Simulation summary

## Au2MgSiTe4 [I-4]
PBEsol results
remark: doubtful: the gap is so narrow that the bands may be crossed or inverted
theoretical Eg (direct): 0.078 eV

## SnCSi3 [Cm]
AM05 results
mean density of states in a window of roughly ±0.4 eV centred on EF: 0.125 states/eV per atom

## NiYSi2 [Amm2]
PET-OMat-S (machine-learned potential) results
formation energy from the elements: -0.44 eV/atom

## AlNiRuMn [F-43m]
r2SCAN+rVV10 results
mean density of states in a window of roughly ±0.2 eV centred on EF: 0.404 states/eV per atom
⟨vF⟩: 1.876 10⁵ m/s
degree of spin polarisation around EF: 78.73 %
largest local spin magnetic moment μ_spin: 3.461 Bohr magnetons

## Nb2Te [P4/nmm]
LDA results
remark: doubtful: it includes the strain energy of another functional's geometry
formation energy from the elements: -0.29 eV/atom

## L12 Ni3Mn [Pm-3m], +2% uniaxial strain along [110], other dimensions held
HSE06 results
min. optical phonon freq. at Γ (imag. as negative): 195.9 cm⁻¹

## SnHgMg2 [Fm-3m]
r2SCAN results
min. optical phonon freq. at Γ (imag. as negative): 61.97 cm⁻¹

## NaIrSe2 [R3m]
HSE06 results
theoretical band gap: 1.64 eV

## Sn3ZnSe4 [Amm2]
r2SCAN results
cell volume per atom: 26.9 Å^3/atom

## Hg2Cd3MgS6 [P3m1]
N12 results
min. optical phonon freq. at Γ (imag. as negative): 26.41 cm⁻¹

## CuPdRhHf [Pmmm]
PBEsol results
calculated density: 12.88 g/cm3
mean nearest-neighbor separation: 2.664 Å
lattice parameter a: 3.634 Å
unit-cell edge length b: 3.898 Å
c-axis length: 4.109 Å
mean bond length between the Hf site and its 12 nearest neighbours: 2.746 Å

## Ag3LiNa2C6 [R32], +2.25% uniaxial strain along [11-20]
r2SCAN results
remark: without LO-TO splitting
highest Γ-point phonon frequency: 2010 cm⁻¹